* InSn3 [I4/mmm]: PBE (remark: doubtful: it includes the strain energy of another functional's geometry) mixing enthalpy (reference states: In and Sn, both in space group I4/mmm) 1.602 meV/atom
* InSn [P4/mmm, #123]: r²SCAN+rVV10 (remark: doubtful: it includes the strain energy of another functional's geometry) mixing enthalpy (reference states: In and Sn, both in space group I4/mmm) 5.741 meV/atom